At the r²SCAN level, PaPuP₂ (R-3m) shows an unscreened Drude ħω_p of 2.23 eV, a minimum Drude plasma frequency over polarization directions of 2.15 eV, a first (lowest) plasmon energy of 16.84 eV, a solar absorptance at zero transmittance of 55 %, a daylight transmittance of a 10 nm film of 42 % and a width of the energy range where the principal components of Re ε differ in sign of 0.00 eV.